Calculated properties

Crystal & System & Method & Remark & Result \\
\hline
hydroxylated m-HfO2(-111) with terminal and bridging OH coverages of 2.3 and 2.3 nm⁻² & surface Hf atom (bonded to 6 O, and to N of the adsorbate; 1.8 Å below the adsorbate-free surface's top heavy atom; one of 2 alike) beside the adsorbed product of the step O-H* + HfCp(NMe2)3 → O-Hf(C5H5)(NMe2)2* + HNMe2, adsorbed at an areal density of 0.76/nm² & HSE06 ΔSCF on r²SCAN+rVV10 geometries & its lab check passed, but had no case like this; the product may have lower forms; less sure for a transition metal in a compound & core-level Hf 4f7/2 binding-energy shift (relative to the substrate's own line) 0.02 eV \\
α-cristobalite SiO2(101) with 4.9 single silanols per nm² & Hf atom (in ClH2HfO2; bonded to 2 O and Cl, and to 2 O of the surface) of the adsorbed product of the step O-HfCl2(OH)* + H2O → O-HfCl(OH)2* + HCl (earlier: HfCl4 binds at O-H and loses Cl as HCl, then H2O replaces the grafted group's Cl with OH, releasing HCl), coverage 0.61 per nm² & PBEsol ΔSCF on r²SCAN+rVV10 geometries & not checked against measurements; the product may have lower forms; less sure for a transition metal in a compound & core-level Hf 4f7/2 binding-energy shift (relative to Hf bonded to 4 Cl in gaseous HfCl4) -1.14 eV \\